Formula, Symmetry, Functional, Intraband plasma energy ħω_p [eV]
half-Heusler TiNiSb, -, "r²SCAN, from the optical spectrum", 2.38
ScHfN2, P4/mmm, "r²SCAN, from the optical spectrum", 6.88